{"compound": "Si2CS2", "space_group": "I-4m2", "method": "DFT-HSE06", "magnetic moment [Bohr magnetons per atom]": 0.00}
{"compound": "tetragonal Y₅Sb₄Se", "space_group": "I4/m, #87", "system": "spin-orbit: if heavy", "method": "the bands' velocities (r²SCAN, with PBEsol's spin-orbit correction)", "plasma energy ħω_p calculated with r2SCAN, including any SOC shift [eV]": 3.23}